First-principles data

PET-MAD-S 1.6 (machine-learned potential) gives MgAg3 (space group Pmmn) (remark: without LO-TO splitting) a maximum zone-center phonon frequency (no LO-TO splitting) of 214 cm-1.
GGA-PBEsol predicts that Sn4SSeTe2 (space group Cmmm) (at 2 GPa) has an atomic volume of 27.1 Å³ per atom.
r²SCAN predicts that Cs<sub>2</sub>SeCl<sub>2</sub>Br<sub>4</sub> (space group I4/mmm) has an atomic volume of 34.3 Å³ per atom.
vdW-DF-cx gives HfNbS3Te (space group P3m1) (-0.75% uniaxial strain along [1-100]) a calculated bandgap of 0.00 eV.